compound  case  method  remark  atoms-in-molecules (AIM) charge on C in the ground state [e]  C Bader charge (core-hole state, incl. hole charge) [e]  gain in QTAIM electron population of the adsorbate due to the core hole (exaggerates the charge transfer)
bare TiN(100) surface  C atom (in C8H10O2Ru; bonded to O and Ru; C-O 1.19 Å, C-Ru 1.80 Å) of the adsorbed product of the step Ru(dmbd)(CO)3 → Ru(dmbd)(CO)2* + CO* (dmbd = 2,3-dimethylbutadiene), surface coverage 0.86 nm⁻²  r²SCAN on r²SCAN+rVV10 geometries  the product may have lower forms  0.80  0.12  0.83
clean Mo(110) surface  C atom (bonded to 3 H and C) of intact adsorbed RuCpEt(CO)2, surface coverage 0.89 nm⁻²  r²SCAN on r²SCAN+rVV10 geometries  -  0.02  -1.12  0.61